Compound; Case; Functional; Remark; Result
non-crystalline SiC hydrogenated to 42 at.% H (cell formula Si40C44H60); reaction Si-H + H2S → Si-SH + H2 of one molecule with one Si-H bond, at one 1.51 Å bond picked as typical, with the attacked Si bonded to 1 H and 3 C, and the leaving H to 1 Si, in the product; r2SCAN+rVV10; the glass is a bond-switching model; "net Bader charge of the silicon atom under attack 2.75 e; AIM charge on the sulfur atom from the reactant molecule -0.66 e"
bridged organosilica glass (SiCOH) with 25% CH2 and 75% O bridges (simulated as Si32C16O48H32); reaction Si-C + HBr → Si-Br + H-C of one molecule with one Si-C bond, at one 1.87 Å bond picked for a low product, with the attacked Si bonded to 2 O and 2 C, and the leaving C to 2 H and 2 Si at angles of 103°, 114° and 116° to the bond, in the product; r2SCAN+rVV10; the glass is a bond-switching model; "net Bader charge of the silicon atom under attack 3.01 e; QTAIM charge of the leaving C atom -0.72 e; AIM charge on the bromine atom from the reactant molecule -0.70 e; atoms-in-molecules (AIM) net charge of the transferred hydrogen 0.02 e"
Hf2Si2O5N2 with an amorphous structure; reaction Si-O + HCl → Si-Cl + H-O of one molecule with one Si-O bond, at the transition state for one 1.61 Å bond selected for low TS energy, attacked Si coordinated to 3 O and 1 N, leaving O to 2 Si at 176° to that bond; r2SCAN+rVV10; "a learned potential made the glass; the attacked bond doesn't fully break; a higher saddle may lie on the way"; "net Bader charge of the silicon atom under attack 3.18 e; QTAIM charge of the leaving O atom -1.55 e; AIM charge on the chlorine atom from the reactant molecule -0.63 e; atoms-in-molecules (AIM) net charge of the transferred hydrogen 0.56 e"
amorphous hydrogenated silicon with 10 at.% hydrogen content (simulated as H12Si108); reaction Si-H + H2S → Si-SH + H2 of one molecule with one Si-H bond, at one 1.5 Å bond picked for a low product, with the attacked Si bonded to 1 H and 3 Si, and the leaving H to 1 Si, with the molecule beside it, before it reacts; r2SCAN+rVV10; "a learned potential made the glass; other bonds change too"; "net Bader charge of the silicon atom under attack 0.61 e; QTAIM charge of the leaving H atom -0.64 e; AIM charge on the sulfur atom from the reactant molecule -0.07 e; atoms-in-molecules (AIM) net charge of the transferred hydrogen 0.04 e"
densified form of amorphous SiO2; reaction Si-O + NH3 → Si-NH2 + H-O of one molecule with one Si-O bond, TS for attack on Si with 4 O ligands, at one bond of length 1.65 Å selected for a low transition state, leaving O attached to 2 Si at 123° relative to the bond; r2SCAN+rVV10; the glass is a bond-switching model; "net Bader charge of the silicon atom under attack 3.23 e; QTAIM charge of the leaving O atom -1.54 e; AIM charge on the nitrogen atom from the reactant molecule -1.55 e; atoms-in-molecules (AIM) net charge of the transferred hydrogen 0.61 e"
BPSG (Si28B6P4O75 model, Si:B:P = 14:3:2); reaction Si-O + HCl → Si-Cl + H-O of one molecule with one Si-O bond, in the final state of the reaction at Si in 4-fold O coordination, cleaving a typical 1.61 Å bond to O that linked 2 Si at an angle of 147°; r2SCAN+rVV10; the glass is a bond-switching model; "net Bader charge of the silicon atom under attack 3.20 e; QTAIM charge of the leaving O atom -1.46 e; AIM charge on the chlorine atom from the reactant molecule -0.75 e; atoms-in-molecules (AIM) net charge of the transferred hydrogen 0.65 e"
SiOₓ glass (x = 1.75, simulated as Si40O70); reaction Si-Si + NH3 → Si-NH2 + H-Si of one molecule with one Si-Si bond, reactants, molecule in place by a typical 2.32 Å Si–Si bond, attacked Si bonded to 3 O and 1 Si, the Si that leaves bonded to 2 O and 2 Si at 106°, 106° and 117° to the bond; r2SCAN+rVV10; "the glass is a bond-switching model; other bonds change too"; "net Bader charge of the silicon atom under attack 2.36 e; QTAIM charge of the leaving Si atom 1.80 e; AIM charge on the nitrogen atom from the reactant molecule -1.41 e; atoms-in-molecules (AIM) net charge of the transferred hydrogen 0.50 e"
ZrSiO4 with an amorphous structure; reaction Si-O + H2 → Si-H + H-O of one molecule with one Si-O bond, final state for a typical Si–O bond (1.67 Å), Si coordinated by 4 O, leaving O coordinated by 1 Si and 2 Zr, angles to the bond 126° and 129°; r2SCAN+rVV10; a learned potential made the glass; "net Bader charge of the silicon atom under attack 3.12 e; QTAIM charge of the leaving O atom -1.32 e; partial charge (Bader) on the attacking H of the molecule -0.65 e; atoms-in-molecules (AIM) net charge of the transferred hydrogen 0.58 e"